First-principles data

Ti2AlC (0001) deposited on AlN (10-10), fit 4 was studied in r2SCAN+rVV10 (remark: this method failed a lab check: work of separation), where its work of interfacial separation equals 3.02 J m⁻².
Ta(110) on La2O3(0001) (A-type sesquioxide structure) was studied in r2SCAN+rVV10 (remark: this method failed a lab check: a work of adhesion's change between two substrates), where its work of separation (WoS) equals 1.65 J m⁻², its metal–substrate work of adhesion Wa (not exceeding 2σ_metal) equals 1.65 J m⁻² and its angle of contact equals 115 degrees.
Within r2SCAN+rVV10, TiN (100) deposited on CsF (100), fit 2 (remark: this method failed a lab check: work of separation) is found to have a work of interfacial separation of 0.373 J m⁻².
BaZrO3 (100) deposited on SiC (110) [F-43m] was studied in r2SCAN+rVV10, where its work of interfacial separation equals 2.45 J m⁻², its minimum atom–atom distance between film and substrate equals 1.72 Å and its interface dipole potential equals -2.93 eV.
Mo(110) on Ta-ended TaN(0001) (tungsten carbide structure) was studied in r2SCAN+rVV10, where its work of separation (WoS) equals 6.42 J m⁻², its metal–substrate work of adhesion Wa (not exceeding 2σ_metal) equals 6.42 J m⁻², its angle of contact equals 25.1 degrees and its interface distance d_int equals 2.38 Å.
In (101) deposited on BaMoO4 (001) was studied in r2SCAN+rVV10 (remark: this method failed a lab check: work of separation), where its work of interfacial separation equals 0.379 J m⁻².
Within r2SCAN+rVV10, RbCl (100) deposited on Ag2SiS3 (001) is found to have a work of interfacial separation of 0.347 J m⁻², a minimum atom–atom distance between film and substrate of 2.62 Å and an interface dipole potential of -0.795 eV.
Within r2SCAN+rVV10, CdTe (110) deposited on MgSe2 (110), fit 2 is found to have a work of interfacial separation of 0.760 J m⁻², a minimum atom–atom distance between film and substrate of 2.77 Å and an interface dipole potential of 0.164 eV.
Within r2SCAN+rVV10, Sr (10-11) deposited on NiGe (001), fit 2 is found to have a work of interfacial separation of 1.95 J m⁻², a minimum atom–atom distance between film and substrate of 2.82 Å and a work function difference (Sr minus NiGe) of -1.99 eV.
Ti2GaN (0001) deposited on 4H SiC (0001)B, fit 3 was studied in r2SCAN+rVV10 (remark: this method failed a lab check: work of separation), where its work of interfacial separation equals 6.28 J m⁻².
Ta (111) deposited on YbSi2 (11-20) was studied in r2SCAN+rVV10, where its work of interfacial separation equals 3.41 J m⁻² and its minimum atom–atom distance between film and substrate equals 2.58 Å.
NbSi2 (10-10) deposited on BAs (110) was studied in r2SCAN+rVV10 (remark: this method failed a lab check: work of separation), where its work of interfacial separation equals 2.52 J m⁻².
Within r2SCAN+rVV10, MgI2 (0001) deposited on Ge2Sb2Te5 (0001), fit 2 is found to have a work of interfacial separation of 0.187 J m⁻², a minimum atom–atom distance between film and substrate of 3.85 Å and an interface dipole potential of -0.124 eV.
Au (111) deposited on CaPdF6 (01-12) was studied in r2SCAN+rVV10 (remark: this method failed a lab check: work of separation), where its work of interfacial separation equals 0.525 J m⁻².
LiCl (100) deposited on CsF (100) was studied in r2SCAN+rVV10, where its work of interfacial separation equals 0.292 J m⁻², its minimum atom–atom distance between film and substrate equals 1.77 Å and its interface dipole potential equals 1.15 eV.
Within r2SCAN+rVV10, ZrGeO4 (112) deposited on cubic HfO2 (111) is found to have a work of interfacial separation of 2.89 J m⁻², a minimum atom–atom distance between film and substrate of 1.79 Å and an interface dipole potential of 0.410 eV.